Calculated properties

## Mn5FePt2Ni8 (space group P-1), -1% biaxial strain in the (001) plane
r²SCAN results
mean density of states in a window of roughly ±0.4 eV centred on EF: 0.533 states/eV per atom
spin polarization P close to the Fermi level: -39.09 %
largest local spin magnetic moment μ_spin: 3.775 Bohr magnetons

## Be1 Cu2 Se3 Si1 Te1 (space group P1), P1-type order, 50% pairs of dissimilar atoms
PBEsol+D3 results
mean density of states in a window of roughly ±0.4 eV centred on EF: 0.260 states/eV per atom